[r²SCAN] HgK2Te2 in #139: hole effective mass (harmonic mean over directions) = 0.825 m₀, median energy of optical excitations = 4.726 eV